First-principles data

Formula & Symmetry & Method & Average net Bader charge per Ca atom [e] & Average net Bader charge per Mg atom [e] & Average net Bader charge per Au atom [e] \\
\hline
orthorhombic CaMg2Au4 & Immm & r2SCAN & 1.45 & 1.60 & -1.16 \\